Computed values

| Crystal | Space group | Case | Functional | Remark | Work function [eV] |
|---|---|---|---|---|---|
| SrCu₄As₂(101̄0) surface | R3̄m, rhombohedral | 6.1 Å thick | r2SCAN | - | 3.8 |
| PbSiGe2 | R3m | (11-20) surface, 8.3 Å film | PBEsol | - | 4.6 |
| Ti₃CrN₄(010) surface | C2/m, monoclinic | 7.4 Å thick | r2SCAN | doubtful | 3.5 |
| L12 CdPt₃(111) surface | - | 6.9 Å thick | PBEsol | - | 5.2 |